| formula | case | method | remark | common logarithm of the high-pressure limiting rate coefficient in cm³ molecule⁻¹ s⁻¹ at 100 °C | common logarithm of the high-pressure limiting rate coefficient in cm³ molecule⁻¹ s⁻¹ at 200 °C | common logarithm of the high-pressure limiting rate coefficient in cm³ molecule⁻¹ s⁻¹ at 300 °C | common logarithm of the high-pressure limiting rate coefficient in cm³ molecule⁻¹ s⁻¹ at 400 °C |
|---|---|---|---|---|---|---|---|
| the gas-phase protolysis AlH(CH3)2 + HN(CH3)2 → Al(N(CH3)2)(CH3)2 + H2 | - | transition-state theory with Eckart tunneling on ωB97M-V//ωB97X-D3(BJ) | this method missed its lab check on rates | -14.9 | -14.8 | -14.7 | -14.6 |
| gas-phase reaction between Al(CH3)2Cl and atomic O yielding Al(CH2)(CH3)Cl and OH by abstraction | - | transition-state theory with Eckart tunneling on CCSD(T)//ωB97X-D3(BJ) | this method's rates of abstraction were about tenfold off measurements; in ωB97M-V at 300 °C it's limited by collisions, so only an upper bound; overstated, as the saddle lies below the reactants; the pair may be trapped as a complex | -9.2 | -9.2 | -9.1 | -9.1 |
| gas-phase abstraction Ta((CH3)3CN)(N(CH3)2)3 + CH3 → Ta(CH3C(CH2)(CH3)N)(N(CH3)2)3 + CH4 | - | transition-state theory with Eckart tunneling on PBE0-D3(BJ)//ωB97X-D3(BJ) | not checked against measurements | -17.6 | -16.7 | -16.1 | -15.6 |
| gas-phase protolysis Pt(CH3)2(cod) + CH3CH2OH → Pt(CH3CH2O)(CH3)(cod) + CH4 | cod: 1,5-cyclooctadiene | transition-state theory with Eckart tunneling on r2SCAN-D4//ωB97X-D3(BJ) | the same calculation in ωB97M-V missed its lab check on rates | -30.0 | -27.1 | -25.1 | -23.7 |
| gas-phase abstraction Ru(Me-amd)2(CO)2 + CH3 → Ru(CH3NC(CH2)NCH3)(Me-amd)(CO)2 + CH4 | Me-amd: N,N'-dimethylacetamidinate | transition-state theory with Eckart tunneling on ωB97M-V//ωB97X-D3(BJ) | not checked against measurements | -18.5 | -17.5 | -16.8 | -16.2 |
| the gas-phase abstraction Al(N(CH3)2)3 + O → Al(CH3NCH2)(N(CH3)2)2 + OH | - | transition-state theory with Eckart tunneling on r2SCAN-D4//ωB97X-D3(BJ) | in ωB97M-V at 300 °C it's limited by collisions, so only an upper bound; overstated, as the saddle lies below the reactants; the pair may be trapped as a complex | -9.2 | -9.2 | -9.1 | -9.1 |
| gas-phase ligand exchange MoH2(EtCp)2 + Zn(C2H5)2 → MoH(C2H5)(EtCp)2 + ZnH(C2H5) | - | transition-state theory with Eckart tunneling on PBE0-D3(BJ)//ωB97X-D3(BJ) | not checked against measurements | -42.1 | -36.7 | -33.1 | -30.6 |
| protolytic elimination of CH4 from Ti(CH3)Cl3 + N2H4 to form Ti(NH2NH)Cl3 in the gas phase | - | transition-state theory with Eckart tunneling on ωB97M-V//ωB97X-D3(BJ) | this method missed its lab check on rates | -19.2 | -18.4 | -17.8 | -17.4 |
| protolytic elimination of CH4 from Al(CH3)ClI + HI to form AlClI2 in the gas phase | - | transition-state theory with Eckart tunneling on r2SCAN-D4//ωB97X-D3(BJ) | the same calculation in ωB97M-V missed its lab check on rates | -15.0 | -14.8 | -14.6 | -14.5 |
| the gas-phase ligand exchange Zr(N(CH3)2)4 + Si2H6 → ZrH(N(CH3)2)3 + CH3N(CH3)SiH2SiH3 | - | transition-state theory with Eckart tunneling on PBE0-D3(BJ)//ωB97X-D3(BJ) | not checked against measurements | -18.3 | -17.7 | -17.4 | -17.0 |
| the gas-phase ligand exchange IrCl(CO)3 + SiH3N(CH3)2 → Ir(N(CH3)2)(CO)3 + SiH3Cl | - | transition-state theory with Eckart tunneling on ωB97M-V//ωB97X-D3(BJ) | not checked against measurements | -22.8 | -21.4 | -20.5 | -19.8 |
| gas-phase formation of Ir(SiCl3)(CO)3 and SiCl4 from IrCl(CO)3 and Si2Cl6 by silylation | - | transition-state theory with Eckart tunneling on PW6B95-D3(BJ)//ωB97X-D3(BJ) | not checked against measurements | -30.0 | -27.0 | -25.1 | -23.6 |
| protolytic elimination of HI from Ti(CH3O)2I2 + CH3OH to form Ti(CH3O)3I in the gas phase | - | transition-state theory with Eckart tunneling on r2SCAN-D4//ωB97X-D3(BJ) | the same calculation in ωB97M-V missed its lab check on rates | -12.8 | -13.2 | -13.5 | -13.6 |
| gas-phase abstraction Co(Me-amd)2 + H → Co(CH3NC(CH2)NCH3)(Me-amd) + H2 | Me-amd: N,N'-dimethylacetamidinate | transition-state theory with Eckart tunneling on PW6B95-D3(BJ)//ωB97X-D3(BJ) | not checked against measurements | -14.0 | -13.4 | -12.9 | -12.5 |
| vapor-phase reaction of the amidinate Rh(Me-amd)(CO)2 with PH3 yielding RhH(Me-amd)(PH2)(CO)2 | Me-amd: N,N'-dimethylacetamidinate | transition-state theory with Eckart tunneling on PBE0-D3(BJ)//ωB97X-D3(BJ) | the same calculation in ωB97M-V missed its lab check on rates; may be far slower at low pressure | -21.7 | -20.0 | -18.9 | -18.0 |
| protolytic elimination of HF from W(OH)F5 + H2O to form W(OH)2F4 in the gas phase | - | transition-state theory with Eckart tunneling on PBE0-D3(BJ)//ωB97X-D3(BJ) | the same calculation in ωB97M-V missed its lab check on rates | -23.8 | -21.9 | -20.6 | -19.7 |